Compound & System & Theory & Remark & Result \\
\hline
aluminium antimonide (AlSb) & substitutional Ga impurity at the Al site (Ga$_{\mathrm{Al}}$), neutral, 1e20 defects/cm³ & PBEsol (partly with r²SCAN force constants) + T-matrix and Boltzmann transport & the same calculation in r2SCAN missed its lab check & reduction of the lattice thermal conductivity at 300 K 17 %; added thermal resistivity at 300 K 5.1 m K/kW \\
aqueous half-reaction [CoCl(H2O)5]²⁺ + e⁻ ⇌ [CoCl(H2O)5]⁺ & - & r²SCAN-D4/SMD//B3LYP-D4 with no outer waters and a literature proton hydration energy & the same calculation in ωB97M-V/SMD missed its lab check; the method's mean absolute error on like measurements is 0.26 V & standard reduction potential vs SHE 1.63 V \\
amorphous phase of In-Ga-Zn-O with 4:2:3 cation stoichiometry & Ga atom (bonded to 4 O; 3.83 Å from the defect) at an O vacancy holding one H (charge +1; as H on metal; the missing O was bonded to 2 In and 2 Ga; nearest metals Ga at 1.8 Å, Ga at 2.1 Å, In at 2.5 Å, In at 2.5 Å and Zn at 3.2 Å) & LAK on r²SCAN geometries & such values missed their lab check; a learned potential made the glass; the sign means little, as η is near 1 & quadrupole coupling C_Q of ⁷¹Ga -8.2 MHz \\
gaseous TiH & name: titanium monohydride & ωB97X-D3(BJ) & - & Ti-H distance 1.775 Å \\